Simulation summary

crystal  system  method  length of the Al-N bond to the dissociating ligand before dissociation [angstrom]  total WMBO to the leaving ligand  relaxed force constant (1/compliance constant) of the scissile bond [N/m]  atoms-in-molecules (AIM) charge on the leaving ligand in the reactant [e]  electronic bond dissociation energy without fragment relaxation [kJ/mol]
gas-phase reaction AlEt3(py) → AlEt3 + pyridine  py: pyridine  PBE0-D3(BJ)  2.048  0.42  110  0.01  147
gas-phase reaction AlH2(NH2) → AlH2 + NH2  -  PBE0-D3(BJ)  1.766  1.02  396  -0.80  461
the gas-phase reaction Al(NMe2)3 → Al(NMe2)2 + NMe2  -  PBE0-D3(BJ)  1.777  0.85  375  -0.81  379
gas-phase reaction AlH3(NCMe) → AlH3 + MeCN  NCMe: acetonitrile  PBE0-D3(BJ)  2.025  0.46  99  -0.02  114